Crystal, Symmetry, System, Theory, Remark, Result
Sc3YAs3S, "Amm2, #38", -, DFT-r2SCAN, -, volume 20.8 Å3/atom
Au2Hf3, "I4/mmm, #139", -, WC, -, calculated bandgap energy 0.00 eV
Nb2ReS2Se4, "P3m1, #156", -, rVV10, -, D(E) averaged from about 0.2 eV below to about 0.2 eV above E_F 0.772 states/eV per atom; near-E_F spin polarization 26.24 %; Hill shear modulus 19.10 GPa; polycrystalline Young's modulus (Hill) 49.97 GPa; C11 91.74 GPa; C12 45.85 GPa
Pd5ZnAs, "P4/mmm, #123", constrained to the MgPd5As lattice, DFT-r2SCAN, without LO-TO splitting, maximum zone-center phonon frequency (no LO-TO splitting) 224 cm⁻¹
Rb4SnGe3Sb2Bi2, "Cm, #8", -, DFT-r2SCAN, -, volume 36.5 Å3/atom
scandium dioxide (ScO2), "P-1, #2", under uniaxial strain of +3% in the [001] direction, MACE-MPA-0 (machine-learned potential), -, strain energy E_s 2.619 meV per atom; applied uniaxial stress (σ > 0 for tension) 2.464 GPa
Ba2Cd2Cu4ZnHg, C222, -, DFT-PBEsol, -, formation enthalpy -0.08 eV atom⁻¹
AuNb, "Pmma, #51", constrained to the NbPt lattice, DFT-PBEsol, -, calculated bandgap energy 0.00 eV
ordered Zr0.5Hf0.5N, "R-3m, #166", -, SCAN+rVV10, -, volume 11.7 Å3/atom
SnLa2Se, "R-3m, #166", -, DFT-HSE06, -, calculated bandgap energy 0.00 eV
Ag2HgCl2Br2, C2, -, DFT-PBEsol, -, harmonic mean of the directional hole effective masses 0.870 m₀; Hill shear modulus 3.21 GPa; polycrystalline Young's modulus (Hill) 8.74 GPa; Poisson's ratio ν_H in the Hill approximation 0.359; longitudinal wave speed c_L in a polycrystal 1.659 km/s
MgHgS2, P3m1, -, PET-OMAD-S (machine-learned potential), -, volume 23.9 Å3/atom